{"formula": "the gas-phase reaction AuMe3(CNMe) → AuMe3 + CNMe", "case": "CNMe: methyl isocyanide", "xc": "a collision-limit estimate on ωB97M-V//PBE0-D3(BJ)", "remark": "not checked against measurements", "log10(k∞,max/s⁻¹) at 200 °C": 3.4, "log10(k∞,max/s⁻¹) at 300 °C": 6.0, "log10(k∞,max/s⁻¹) at 400 °C": 7.8}
{"formula": "SiO₂ film on (11̄00)-oriented 4H-SiC", "case": "O atom (bonded to 1 C at 1.34 Å and 1 Si at 1.64 Å with an angle of 139°; bonded to the added C; 1.3 Å into the amorphous SiO2 from the interface) at interstitial C (charge -1; spin moment 1 μB; 1.2 Å into the amorphous SiO2 from the interface) in a stack", "xc": "PBEsol ΔSCF on HSE06 geometries", "remark": "atoms' shifts narrowly missed their lab check; one small model of the interface; the mean of any spin-split line", "O 1s BE shift (reference: mean peak position inside the amorphous SiO₂, defect absent) [eV]": -0.72}
{"formula": "clean Al(111) surface", "case": "C atom (in C5H5; bonded to H and 2 C; one of 4 alike) of the adsorbed product of the step CoCp2 → Co(C5H5)* + C5H5*, surface coverage 0.91 nm⁻²", "xc": "RPBE ΔSCF on r2SCAN+rVV10 geometries", "remark": "not checked against measurements; the product may have lower forms", "XPS chemical shift of C 1s vs. C bonded to 4 H in CH₄(g) (adsorbate-free surface work function added) [eV]": -2.76}
{"formula": "the reaction Ru(acac)2(CO)2* → Ru(acac)2(CO)* + CO* on Al-terminated RuAl(100) precovered with 22.3 Ru per nm²", "case": "1.61 nm² cell, acac: acetylacetonate", "xc": "RPBE//rev-vdW-DF2", "remark": "the program warned about an electronic state; the search may have missed a lower arrangement of the layer", "Ea from the adsorbed reactant [eV]": 1.25, "transition-state energy referenced to the vapour-phase reactant [eV]": -0.45}
{"formula": "amorphous indium-zinc oxide (1:5 In:Zn)", "case": "Zn atom (neighbours O at 1.97, 2.01, 2.02 and 2.02 Å; nearest metal Zn at 2.93 Å; 2.94 Å from the defect) at interstitial H (charge +1; as a hydroxyl; nearest metals Zn at 2.3 Å, Zn at 2.4 Å, Zn at 2.5 Å, Zn at 2.5 Å and Zn at 2.8 Å)", "xc": "r2SCAN ΔSCF", "remark": "not checked against measurements; a learned potential made the glass; without the cell's charged background, about 0.2 eV higher per unit of positive charge", "core-electron binding energy shift ΔCEBE of Zn 2p from the Zn mean in the defect-free film [eV]": 0.11}
{"formula": "monoclinic hafnium dioxide", "sg": "P2₁/c", "case": "W–Sr defect pair (W_Hf–Sr_Hf), charge +1, spin 1/2, about C1 symmetry, nucleus: Sr with 7 O at 2.33 to 2.47 Å, part of the defect, 2.37 Å from the atom with the most spin", "xc": "HSE06", "remark": "this charge is never the stable one", "f-projected spin magnetization within the atom's PAW sphere [electrons]": 0.002}
{"formula": "Rh(C2H4)2Cp adsorbed on Rh(111) precovered with 7.6 CO per nm²", "case": "slab cell with a surface area of 1.57 nm²", "xc": "optB88-vdW//rev-vdW-DF2", "remark": "the same calculation in rev-vdW-DF2 missed its lab check on clean surfaces", "formation energy (against Rh(C2H4)2Cp(g)) [eV]": -2.16, "adsorption energy difference from the bare surface (positive if weaker) [eV]": -0.78}
{"formula": "Ru(Me-amd)2(CO)2 adsorbed on Ru/Si-terminated CsCl-type RuSi(110)", "case": "Me-amd: N,N'-dimethylacetamidinate", "xc": "detailed balance with unit sticking on rev-vdW-DF2", "remark": "this method missed its lab check on binding energies", "log10(k_des/s⁻¹) at 400 °C": 12.9}
{"formula": "TiSi2", "sg": "Cmcm", "case": "Ni migration by the vacancy mechanism, on Si's site, paired with a vacancy of Si, axes a < c < b", "xc": "optB86b-vdW on r2SCAN geometries", "remark": "not checked against measurements", "solute–vacancy binding energy (positive = attractive) [eV]": -0.21}
{"formula": "wurtzite aluminium nitride", "sg": "P6₃mc", "case": "vacancy–Hf defect pair (Va_N–Hf_Al), charge +1, spin 1/2, about Cs symmetry, nucleus: N with 4 Al at 1.86 to 1.91 Å, 4.23 Å from the atom with the most spin, mean of 2 alike", "xc": "PBEsol on HSE06 geometries", "a_iso(¹⁴N) [MHz]": 2.48, "axial part b of the ¹⁴N hyperfine interaction (A∥ = a_iso + 2b) [MHz]": 0.50, "¹⁴N NQCC [MHz]": 0.27, "local spin population from Voronoi analysis [electrons]": 0.010}
{"formula": "hydroxylated m-ZrO₂(001) at a bridging OH coverage of 7.5 nm⁻²", "case": "surface O atom (bonded to 2 Zr, and to Hf of the adsorbate; 0.7 Å below the adsorbate-free surface's top heavy atom) beside the adsorbed product of the step O-Hf(NEtMe)3* + H2O → O-Hf(NEtMe)2(OH)* + HNEtMe (earlier: Hf(NEtMe)4 binds at O-H and loses NEtMe as HNEtMe), surface coverage 0.93 nm⁻²", "xc": "r2SCAN ΔSCF on r2SCAN+rVV10 geometries", "remark": "its lab check passed, but had no case like this; the product may have lower forms", "O 1s binding energy (referenced to the vacuum level of the adsorbate-free surface, calibrated to one measured line) [eV]": 534.59, "XPS chemical shift of O 1s from the substrate component [eV]": -0.43, "O 1s initial-state shift vs. the substrate line [eV]": -0.52, "final-state term of ΔEB(O 1s) relative to the substrate peak [eV]": 0.09}
{"formula": "β-trisilicon tetranitride", "sg": "P6₃/m", "case": "P–Hf defect pair (P_Si–Hf_Si), q = +1", "xc": "r2SCAN", "remark": "such values missed their lab check", "initial-state chemical shift of the nitrogen 1s binding energy for one atom 0.9 Å from the centre of the defect, referenced to the perfect lattice [eV]": 0.82, "initial-state chemical shift of the nitrogen 1s binding energy for one atom 2.2 Å from the centre of the defect, referenced to the perfect lattice [eV]": 0.13, "initial-state N 1s core-level shift (CLS) in binding energy vs. pristine bulk, mean over 2 atoms 2.4 Å from the defect centre [eV]": 1.46, "initial-state chemical shift of the silicon 2p binding energy for one atom 2.6 Å from the centre of the defect, referenced to the perfect lattice [eV]": 0.72, "initial-state chemical shift of the nitrogen 1s binding energy for one atom 3.0 Å from the centre of the defect, referenced to the perfect lattice [eV]": 1.20, "initial-state N 1s core-level shift (CLS) in binding energy vs. pristine bulk, mean over 2 atoms 3.1 Å from the defect centre [eV]": -0.22}